{"compound": "Ga5Zn2Mg5", "space_group": "C2/m", "method": "r2SCAN meta-GGA", "volume [A^3/atom]": 18.4}
{"compound": "Al2GaPt2NiHf3", "space_group": "Amm2", "method": "r2SCAN meta-GGA", "plasma frequency [eV]": 3.35, "root-mean-square Fermi velocity [×10⁵ m/s]": 6.07, "product of resistivity and mean free path [×10⁻¹⁶ Ω m²]": 27.0, "min. plasma freq. [eV]": 0.84, "Drude plasma energy (maximum over directions) [eV]": 5.67, "product of resistivity and electron mean free path along the most favourable axis [×10⁻¹⁶ Ω m²]": 9.48}